Calculated properties

Formula  Symmetry  Case  Theory  Remark  Surface energy [J/m²]
Y2ScO3N  R3m  (10-14) surface  r2SCAN  may be polar  1.34
ordered AuGa₁.₅Al₀.₅  No. 224  (110) surface plane  r2SCAN  -  0.98
yttrium zirconate  No. 8  (010) surface plane  r2SCAN  -  1.11
Cu₅In₃  No. 25  (201) surface plane  r2SCAN  -  0.84
LiMn₂Ga  No. 225  (331) surface plane  r2SCAN  -  1.31
NaCo₃Ru₄O₁₂  No. 204  (310) surface plane  r2SCAN  -  1.61
Ti₁₂Mn₁₂C₅  No. 216  (111) surface plane  r2SCAN  -  2.03
NaBaTaReO₆  No. 129  (112) surface plane  r2SCAN  -  1.16
CsBa₂Au₂Bi  No. 164  (0001) surface plane  r²SCAN+rVV10  -  0.41
MnCu₂  No. 12  (001) surface plane  r2SCAN  -  1.57
PbPtSe  P213  (210) surface  r2SCAN  -  0.62
AsTeCl  No. 160  (112̄0) surface plane  r²SCAN+rVV10  perhaps lowered by a distortion  0.40
ZrReN₂  No. 62  (112) surface plane  PBEsol  -  1.64
Fe3Rh  Fm-3m  (111) surface  r2SCAN  -  2.56
NbIrCu  No. 62  (210) surface plane  r2SCAN  -  1.97
Na5LiB6O12  C2  (001) surface  r2SCAN  -  0.59